Simulation summary

We ran DFT (r2SCAN) on a defect pair of Be incorporated on the Al sublattice and Si incorporated on the Al sublattice (Be_Al–Si_Al) in B3 aluminium arsenide (charge 0, atom: As with 1 Be at 2.35 Å, 1 Si at 2.38 Å and 2 Al at 2.49 Å, 2.4 Å from the defect) and found that its ground-state Bader charge of As is -1.59 e and its As Bader charge variation ΔQ with respect to the perfect lattice is 0.40 e.

We ran DFT (r2SCAN) on a defect pair of an As-on-Ga antisite and Si incorporated on the Ga sublattice (As_Ga–Si_Ga) in cubic gallium(III) arsenide (charge +1, atom: As with 4 As at 2.53 to 2.73 Å, part of the defect) and found that its ground-state Bader charge of As is 0.21 e and its As Bader charge variation ΔQ with respect to the perfect lattice is 0.88 e.